{"compound": "Ga3Ag6Mg2 (11-3)", "space_group": "P-1", "method": "r²SCAN", "remark": "perhaps lowered by a distortion", "γ_surf [J/m²]": 0.8}
{"compound": "Na3YC3O9 (011)", "space_group": "Ama2", "method": "r2SCAN+rVV10", "remark": "may be polar", "γ_surf [J/m²]": 1.0}
{"compound": "Zn4Te3Se", "space_group": "I-42m", "system": "(102) surface", "method": "r2SCAN+rVV10", "γ_surf [J/m²]": 0.5}
{"compound": "TiTbP (001)", "space_group": "P4/nmm", "method": "r²SCAN", "γ_surf [J/m²]": 1.0}
{"compound": "RuNbTa2 (331)", "space_group": "Fm-3m", "method": "r²SCAN", "γ_surf [J/m²]": 3.0}
{"compound": "AlSbO3", "space_group": "R-3", "system": "(0001) surface", "method": "r2SCAN+rVV10", "γ_surf [J/m²]": 0.1}
{"compound": "Pt3Co7 (510)", "space_group": "C2/m", "method": "r2SCAN+rVV10", "γ_surf [J/m²]": 2.3}
{"compound": "GaSb15Br48", "space_group": "Cm", "system": "(10-1) surface", "method": "r2SCAN+rVV10", "γ_surf [J/m²]": 0.2}
{"compound": "G-phase Ni16Zr6Si7 (110)", "system": "spin-restricted", "method": "r²SCAN", "γ_surf [J/m²]": 2.3}
{"compound": "Y15MnO32 (001)", "space_group": "Cm", "method": "r²SCAN", "remark": "may be polar", "γ_surf [J/m²]": 1.1}
{"compound": "Hf6Cu7Zn16", "space_group": "Fm-3m", "system": "(111) surface", "method": "r²SCAN", "γ_surf [J/m²]": 1.7}
{"compound": "Ir17CrLa27 (010)", "space_group": "P1", "method": "r²SCAN", "γ_surf [J/m²]": 0.8}
{"compound": "Zr3Si (120)", "space_group": "P42/n", "method": "r²SCAN", "γ_surf [J/m²]": 1.9}
{"compound": "Sn5O6 (110)", "space_group": "P21/c", "method": "r2SCAN+rVV10", "γ_surf [J/m²]": 0.7}
{"compound": "Ti2ZnAl", "space_group": "P4/mmm", "system": "(102) surface", "method": "r²SCAN", "γ_surf [J/m²]": 1.8}
{"compound": "LiCu2Sn", "space_group": "P63/mmc", "system": "(10-10) surface", "method": "r²SCAN", "γ_surf [J/m²]": 0.9}
{"compound": "MgHg4Te5", "space_group": "Cmc21", "system": "(100) surface", "method": "r2SCAN+rVV10", "γ_surf [J/m²]": 0.2}
{"compound": "CrSi", "space_group": "P213", "system": "(111) surface", "method": "r²SCAN", "γ_surf [J/m²]": 2.1}
{"compound": "Pd4SrSi4 (100)", "space_group": "I4/m", "method": "r²SCAN", "γ_surf [J/m²]": 1.0}
{"compound": "Al2CaAs2 (10-14)", "space_group": "R-3m", "method": "r²SCAN", "γ_surf [J/m²]": 0.6}
{"compound": "Hf14ZrTaO32", "space_group": "P1", "system": "(10-2) surface", "method": "r²SCAN", "γ_surf [J/m²]": 1.6}
{"compound": "ZrSc2BC3 (001)", "space_group": "P4/mmm", "method": "r²SCAN", "γ_surf [J/m²]": 1.9}
{"compound": "CuIrY (110)", "space_group": "Imma", "method": "r2SCAN+rVV10", "γ_surf [J/m²]": 1.9}
{"compound": "Zr3P", "space_group": "P42/n", "system": "(210) surface", "method": "r²SCAN", "γ_surf [J/m²]": 1.9}